{"compound": "reaction RhCp(CO)2* → Rh(CO)2* + (Cp)* on Rh(111) precovered with 5.1 O per nm²", "system": "simulation cell of 1.57 nm² in the surface plane", "method": "harmonic transition-state theory on r2SCAN+rVV10//rev-vdW-DF2", "remark": "the same calculation in rev-vdW-DF2 missed its lab check on clean surfaces' barriers; a lower path may have been missed; DFT didn't follow the whole path; the slab's lower magnetic state isn't used; may be too fast, as any rise to the separated fragments isn't counted", "log10 of the forward rate constant in s⁻¹ at 200 °C": -1.4, "log10 of the forward rate constant in s⁻¹ at 300 °C": 1.2, "log10 of the forward rate constant in s⁻¹ at 400 °C": 3.1, "base-10 logarithm of the reaction probability per incident gas molecule at 300 °C, if not blocked by the layer": 0.0}
{"compound": "elementary step cyclo[C(CH3)CH2CH2CHCHCH]* → cyclo[C(CH3)CH2CHCHCHCH]* + H* on the Mo(110) surface", "method": "harmonic transition-state theory on RPBE//rev-vdW-DF2", "log10 of the forward rate constant in s⁻¹ at 200 °C": 11.8, "log10 of the forward rate constant in s⁻¹ at 300 °C": 12.1, "log10 of the forward rate constant in s⁻¹ at 400 °C": 12.3, "300 °C reverse rate constant per site at unit coverages, log10(k/s⁻¹)": 6.6, "log10 of the reaction probability per incident gas molecule at 300 °C": -0.2}
{"compound": "surface reaction CH2CHCHCH2(ads) + O(ads) → CH2CHCCH2(ads) + OH(ads) on Ir(211)", "method": "harmonic transition-state theory on r2SCAN+rVV10//rev-vdW-DF2", "remark": "the same calculation in rev-vdW-DF2 missed its lab check on barriers", "log10 of the forward rate constant in s⁻¹ at 200 °C, per site at unit coverages": -10.2, "log10 of the forward rate constant in s⁻¹ at 300 °C, per site at unit coverages": -6.2, "log10 of the forward rate constant in s⁻¹ at 400 °C, per site at unit coverages": -3.3, "300 °C reverse rate constant per site at unit coverages, log10(k/s⁻¹)": -2.2}
{"compound": "reaction Ru(Cp)* + H* → Ru* + CpH* on Ru(10-15)", "method": "harmonic transition-state theory on RPBE//rev-vdW-DF2", "remark": "the saddle is only one stage's, and another may be higher; the barrier may be far too high, as the path may not begin at the reactant's lowest pose; DFT didn't follow the whole path", "log10 of the forward rate constant in s⁻¹ at 200 °C, per site at unit coverages": -3.8, "log10 of the forward rate constant in s⁻¹ at 300 °C, per site at unit coverages": -0.9, "log10 of the forward rate constant in s⁻¹ at 400 °C, per site at unit coverages": 1.2, "300 °C reverse rate constant per site at unit coverages, log10(k/s⁻¹)": 5.9}
{"compound": "dissociation of adsorbed SiH2I2 into SiH2I* and I* on Si-terminated t-MoSi2(112) (tetragonal)", "method": "harmonic transition-state theory on r2SCAN+rVV10//rev-vdW-DF2", "remark": "the same calculation in rev-vdW-DF2 missed its lab check on barriers", "log10 of the forward rate constant in s⁻¹ at 200 °C": 10.2, "log10 of the forward rate constant in s⁻¹ at 300 °C": 10.5, "log10 of the forward rate constant in s⁻¹ at 400 °C": 10.8, "300 °C reverse rate constant per site at unit coverages, log10(k/s⁻¹)": -2.4, "log10 of the reaction probability per incident gas molecule at 300 °C": -1.0}